First-principles data

r²SCANh run on ordered Hg0.75Zn0.25Te (I-42m) finished: volume = 33.3 Å³/atom
r²SCAN+rVV10 run on beta-As2Te3 (R-3m), (0001) face, against: water finished: semilocal ionisation energy = 4.81 eV, semilocal electron affinity = 4.49 eV